Calculated properties

We ran PBEsol on ZrO2 in the polar orthorhombic Pca2_1 structure with Gd replacing 3.12% and Sc replacing 3.12% of the cations, charge-balanced by vacancies on 1.56% of the O sites (σ = 0, single SQS configuration, Zr30GdScO63) (remark: not checked against measurements) and found that its average high-frequency dielectric constant ε_∞ is 5.44.

We ran r²SCAN+rVV10 on monoclinic P21/c ZrO2 with 6.25% cation-site Lu doping and 1.56% of O sites vacant for charge compensation (σ = 0, single SQS configuration, Zr30Lu2O63) (remark: not checked against measurements) and found that its average high-frequency dielectric constant ε_∞ is 4.81.

When Hf0.5Zr0.5O2 in the tetragonal P42/nmc phase with 6.25% carbon substitution on the cation sublattice (σ = 0, single SQS configuration, Hf15Zr15C2O64) is calculated with LDA (remark: not checked against measurements; the tetragonal cell is distorted, and is tetragonal only on average), the average high-frequency dielectric constant ε_∞ is 5.17.

We ran HSE06 on HfO2 in the tetragonal P42/nmc structure with Zn replacing 9.38% of the cations, charge-balanced by vacancies on 4.69% of the O sites (σ = 0, single SQS configuration, Hf29Zn3O61) (remark: not checked against measurements; the tetragonal cell is distorted, and is tetragonal only on average) and found that its average high-frequency dielectric constant ε_∞ is 4.33.

When Hf0.5Zr0.5O2 in the tetragonal P42/nmc structure with Y replacing 6.25% of the cations, charge-balanced by vacancies on 1.56% of the O sites (coherent with the (111) plane of the polar phase at 0% biaxial strain, in its own most stable orientation, one SQS supercell (Hf15Zr15Y2O63)) is calculated with r2SCAN (remark: not checked against measurements), the average high-frequency dielectric constant ε_∞ is 4.83.

When polar Pca2₁ ZrO2 with cation-site Y and anion-site F fractions of 12.5% and 6.25% respectively (σ = 0, single SQS configuration, Zr28Y4O60F4) is calculated with r²SCAN+rVV10 (remark: not checked against measurements), the average high-frequency dielectric constant ε_∞ is 4.79.

When monoclinic P21/c Hf0.5Zr0.5O2 with 9.38% cation-site Ba doping and 4.69% of O sites vacant for charge compensation (σ = 0, single SQS configuration, Zr15Hf14Ba3O61) is calculated with HSE06 (remark: not checked against measurements), the average high-frequency dielectric constant ε_∞ is 4.31.

When polar Pca2₁ HfO2 with cation-site fractions of 6.25% Al and 6.25% V (σ = 0, single SQS configuration, Hf28Al2V2O64) is calculated with r²SCAN+rVV10 (remark: not checked against measurements), the average high-frequency dielectric constant ε_∞ is 4.86.

When HfO2 in the tetragonal P42/nmc structure with Y replacing 6.25% of the cations, charge-balanced by vacancies on 1.56% of the O sites (coherent with the (111) plane of the polar phase at -2% biaxial strain, in its own most stable orientation, one SQS supercell (Hf30Y2O63)) is calculated with r2SCAN (remark: not checked against measurements; the tetragonal cell is distorted, and is tetragonal only on average), the average high-frequency dielectric constant ε_∞ is 4.60.

We ran r²SCAN+rVV10 on tetragonal (P42/nmc) HfO2 with La on 6.25% of the cation sites, compensating vacancies on 1.56% of the O sites and uncompensated vacancies on 3.12% of the O sites (stress-free, one quasi-random Hf30La2O61 cell) (remark: not checked against measurements; the tetragonal cell is distorted, and is tetragonal only on average) and found that its average high-frequency dielectric constant ε_∞ is 5.07.

We ran r²SCAN+rVV10 on P21/c ZrO2 doped with 12.5% Ce on cation sites, the dopants filling adjacent cation planes in turn perpendicular to the b axis of the polar phase (no applied stress or strain, modeled with a Zr28Ce4O64 cell) (remark: not checked against measurements) and found that its average high-frequency dielectric constant ε_∞ is 5.14.

When ytterbium-doped ZrO2 in the polar Pca2_1 phase, Yb on 18.8% of cation sites with compensating V_O on 4.69% of O sites (σ = 0, single SQS configuration, Zr26Yb6O61) is calculated with LDA (remark: not checked against measurements; the polar phase is strongly distorted), the average high-frequency dielectric constant ε_∞ is 5.23.

We ran PBEsol on m-Hf0.5Zr0.5O2 (space group P21/c) with substitutional Y at 6.25% and Ge at 3.12% of cation sites plus charge-compensating vacancies at 1.56% of O sites (σ = 0, single SQS configuration, Zr15Hf14Y2GeO63) (remark: not checked against measurements) and found that its average high-frequency dielectric constant ε_∞ is 5.02.

When ZrO2 in the polar orthorhombic Pca2_1 structure with La replacing 6.25% and Ga replacing 6.25% of the cations, charge-balanced by vacancies on 3.12% of the O sites (σ = 0, single SQS configuration, Zr28La2Ga2O62) is calculated with HSE06 (remark: not checked against measurements; the polar phase is strongly distorted), the average high-frequency dielectric constant ε_∞ is 4.55.

When (La,Y):ZrO2, tetragonal P42/nmc, 6.25% La plus 6.25% Y cation-site substitution with compensating vacancies on 3.12% of O sites (σ = 0, single SQS configuration, Zr28La2Y2O62) is calculated with HSE06 (remark: not checked against measurements), the average high-frequency dielectric constant ε_∞ is 4.61.

When ZrO2 in the tetragonal P42/nmc structure with Er replacing 6.25% of the cations, charge-balanced by vacancies on 1.56% of the O sites (coherent with the (111) plane of the polar phase at 0% biaxial strain, in its own most stable orientation, one SQS supercell (Zr30Er2O63)) is calculated with PBEsol (remark: not checked against measurements), the average high-frequency dielectric constant ε_∞ is 5.50.

When manganese-doped ZrO2 in the polar Pca2_1 phase, Mn on 6.25% of cation sites with compensating V_O on 3.12% of O sites (σ = 0, single SQS configuration, Zr30Mn2O62) is calculated with r2SCAN (remark: not checked against measurements), the average high-frequency dielectric constant ε_∞ is 4.98.

When monoclinic P21/c Hf0.25Zr0.75O2 with 12.5% cation-site Gd doping and 3.12% of O sites vacant for charge compensation (σ = 0, single SQS configuration, Zr21Hf7Gd4O62) is calculated with r²SCAN+rVV10 (remark: not checked against measurements), the average high-frequency dielectric constant ε_∞ is 4.68.

When tetragonal (P42/nmc) ZrO2 with Gd on 12.5% of the cation sites, Ce on 6.25% of the cation sites and compensating vacancies on 3.12% of the O sites (stress-free, one quasi-random Zr26Gd4Ce2O62 cell) is calculated with r2SCAN (remark: not checked against measurements; the tetragonal cell is distorted, and is tetragonal only on average), the average high-frequency dielectric constant ε_∞ is 5.02.

When zirconium-doped HfO2 in the polar Pca2_1 phase, Zr on 75% of cation sites (σ = 0, single SQS configuration, Zr24Hf8O64) is calculated with r2SCAN (remark: not checked against measurements), the average high-frequency dielectric constant ε_∞ is 4.96.

When monoclinic P21/c HfO2 with 12.5% cation-site Dy doping and 3.12% of O sites vacant for charge compensation (σ = 0, single SQS configuration, Hf28Dy4O62) is calculated with LDA (remark: not checked against measurements), the average high-frequency dielectric constant ε_∞ is 4.86.

We ran r²SCAN+rVV10 on tetragonal (P42/nmc) ZrO2 with Gd on 12.5% of the cation sites, Ti on 6.25% of the cation sites and compensating vacancies on 3.12% of the O sites (stress-free, one quasi-random Zr26Gd4Ti2O62 cell) (remark: not checked against measurements; the tetragonal cell is distorted, and is tetragonal only on average; the cell is held, and may deform if free) and found that its average high-frequency dielectric constant ε_∞ is 5.05.

We ran r²SCAN+rVV10 on Hf0.5Zr0.5O2 in the tetragonal P42/nmc structure with Mg replacing 3.12% of the cations, charge-balanced by vacancies on 1.56% of the O sites (coherent with the (111) plane of the polar phase at +3% biaxial strain, in its own most stable orientation, one SQS supercell (Zr16Hf15MgO63)) (remark: not checked against measurements; the tetragonal cell is distorted, and is tetragonal only on average) and found that its average high-frequency dielectric constant ε_∞ is 4.80.

We ran HSE06 on HfO2 in the monoclinic P21/c phase, Gd substituting on 3.12% of cation sites and F on 1.56% of anion sites (σ = 0, single SQS configuration, Hf31GdO63F) (remark: not checked against measurements) and found that its average high-frequency dielectric constant ε_∞ is 4.23.

When monoclinic (P21/c) HfO2 with Y on 12.5% of the cation sites and compensating vacancies on 3.12% of the O sites, with the dopants filling adjacent cation planes in turn, normal to the polar phase's a axis (no applied stress or strain, modeled with a Hf28Y4O62 cell) is calculated with HSE06 (remark: not checked against measurements), the average high-frequency dielectric constant ε_∞ is 4.14.

When polar Pca2₁ HfO2 with cation-site fractions of 3.12% Lu and 3.12% Nb (σ = 0, single SQS configuration, Hf30LuNbO64) is calculated with r2SCAN (remark: not checked against measurements), the average high-frequency dielectric constant ε_∞ is 4.75.

When La-W co-doped m-HfO2 (P21/c), 12.5 cat% La and 6.25 cat% W (σ = 0, single SQS configuration, Hf26La4W2O64) is calculated with r2SCAN (remark: not checked against measurements; the monoclinic phase is strongly distorted), the average high-frequency dielectric constant ε_∞ is 4.60.

We ran LDA on HfO2 in the monoclinic P21/c phase, Nb substituting on 12.5% of cation sites and N on 6.25% of anion sites (σ = 0, single SQS configuration, Hf28Nb4O60N4) (remark: not checked against measurements) and found that its average high-frequency dielectric constant ε_∞ is 5.50.

We ran LDA on tetragonal (P42/nmc) HfO2 with N on 3.12% of the anion sites and F on 3.12% of the anion sites (no applied stress or strain, modeled with a Hf32O60N2F2 cell) (remark: not checked against measurements; the tetragonal cell is distorted, and is tetragonal only on average) and found that its average high-frequency dielectric constant ε_∞ is 5.19.

When polar orthorhombic (Pca2_1) ZrO2, V on 12.5% of cation sites, compensating cation vacancies on 3.12% of cation sites (σ = 0, single SQS configuration, Zr27V4O64) is calculated with LDA (remark: not checked against measurements), the average high-frequency dielectric constant ε_∞ is 5.80.

When ZrO2 in the tetragonal P42/nmc structure with In replacing 6.25% of the cations, charge-balanced by vacancies on 1.56% of the O sites (coherent with the (111) plane of the polar phase at 0% biaxial strain, in its own most stable orientation, one SQS supercell (Zr30In2O63)) is calculated with PBEsol (remark: not checked against measurements), the average high-frequency dielectric constant ε_∞ is 5.53.

We ran PBEsol on Ga+V co-substituted Hf0.5Zr0.5O2 with the tetragonal P42/nmc structure (cation-site fractions: 9.38% Ga, 9.38% V) (σ = 0, single SQS configuration, Hf13Zr13Ga3V3O64) (remark: not checked against measurements; the tetragonal cell is distorted, and is tetragonal only on average) and found that its average high-frequency dielectric constant ε_∞ is 5.48.